{"formula": "hexagonal La₄Pt₃Te", "sg": "P6₃/mmc", "case": "(101̄6) facet", "xc": "r2SCAN+rVV10", "remark": "perhaps lowered by a distortion", "surface energy [J/m2]": 1.04}
{"formula": "tetragonal dihafnium selenide", "sg": "P4/nmm", "case": "(001) facet", "xc": "r2SCAN+rVV10", "surface energy [J/m2]": 0.43}
{"formula": "monoclinic Bi₃InSn₂Se₈", "sg": "C2/m", "case": "(311̄) facet", "xc": "r2SCAN+rVV10", "surface energy [J/m2]": 0.42}
{"formula": "tetragonal Ba₂ZrS₄", "sg": "I4/mmm", "case": "(210) facet", "xc": "r2SCAN+rVV10", "surface energy [J/m2]": 0.68}
{"formula": "ScHf6N", "sg": "C2/c", "case": "(11-4) surface", "xc": "r2SCAN", "surface energy [J/m2]": 1.97}
{"formula": "orthorhombic SrMgPt", "sg": "Pnma", "case": "(112) facet", "xc": "r2SCAN", "surface energy [J/m2]": 0.78}
{"formula": "cubic Ca₃Ni₄Ge₄", "sg": "I4̄3m", "case": "(110) facet, no spin", "xc": "r2SCAN", "surface energy [J/m2]": 1.18}
{"formula": "L10 NiPt", "sg": "P4/mmm", "case": "(100) facet", "xc": "r2SCAN", "surface energy [J/m2]": 2.22}